Compound	Symmetry	Case	Theory	Remark	Result
Au2 La8 Pt1	-	(110) surface slab, around 10 Å in thickness, indices relative to the ordered structure's axes, outermost La exchanged for Y	hybrid DFT (HSE06)	-	density of states N(E) averaged over approximately E_F ± 0.2 eV 0.953 states/eV per atom
chalcopyrite copper indium selenide	-	Ir(In), 1 in every 8 substituted	hybrid DFT (HSE06)	doubtful: it includes the strain energy of another functional's geometry	energy of substitution 3.3 eV
Co2 Fe4 Ni5 Pt5	Amm2	Pd(Pt) (next to 2 Co, 4 Fe, 2 Ni and 4 Pt), 1 in every 10 substituted	DFT (r2SCAN)	-	energy of substitution 0.3 eV
I4 S1 Tl6	P4/mnc	neutral V(Tl) (site 1 of 2), 44-atom host supercell, chemical potentials taken from the elemental phases	hybrid DFT (HSE06)	doubtful: it includes the strain energy of another functional's geometry	formation enthalpy 1.9 eV
Au8 Cu2 Mn1(1 1 0) surface	C2/m	slab thickness = 7.7 Å	BEEF-vdW	doubtful: it includes the strain energy of another functional's geometry	surface energy γ 1.0 J/m2
Y3Cu7Zn2	C2/m	Ta substituting for Y (16-fold site), 1 in 9	DFT-PBEsol	-	density of states N(E) averaged over approximately E_F ± 0.4 eV 0.631 states/eV per atom
Cd2Sn2AsP3	Fmm2	-	hybrid DFT (HSE06)	-	calculated E_gap 0.4 eV
Mo1 Sn1 W1	I4/mmm	Mn(Mo), 1 in every 10 substituted	r²SCAN+SOC	-	density of states N(E) averaged over approximately E_F ± 0.4 eV 0.390 states/eV per atom